{"compound": "NbB2", "space_group": "P6/mmm", "system": "In migration by the interstitial mechanism", "method": "optB86b-vdW on r²SCAN geometries", "remark": "not checked against measurements", "migration barrier (within the (001) plane) [eV]": 2.45, "upper bound on the migration barrier (in all three dimensions) [eV]": 4.52, "solution energy at the highest saddle (against bulk In) [eV]": 14.39, "energy of the true interstitial above the lowest form, where it takes a host atom's site [eV]": 1.88, "migration barrier as a true interstitial, never resting on a host atom's site [eV]": 2.63}